Calculated properties

Crystal & Symmetry & Functional & Density ρ [g cm⁻³] & Signed distance to the hull of all other phases (positive above) [meV per atom] & Cohesive energy per atom [eV atom⁻¹] & expt. \\
\hline
AgBiS2 & No. 15 & r2SCAN+rVV10 & 7.10 & -4 & 3.30 & AgBiS2 (matildite, P-3m1): density 6.99 g/cm³ (calculated from X-ray cell) \\
Ge16MoSi32Sn15 & No. 81 & r2SCAN & 4.26 & 155 & 4.02 & - \\